| compound | symmetry | theory | remark | formation enthalpy [eV/atom] |
|---|---|---|---|---|
| Ag3 Cd2 Cu1 I8 | C2, #5 | r2SCAN | - | -0.60 |
| Au4Ag3Al | P4/mmm | PET-OMat-S (machine-learned potential) | - | -0.16 |
| dicobalt nitride | Pnnm, #58 | HSE06 | doubtful: it includes the strain energy of another functional's geometry | 0.58 |
| Sc5CuZn4 | P4/mmm | r2SCAN | - | -0.39 |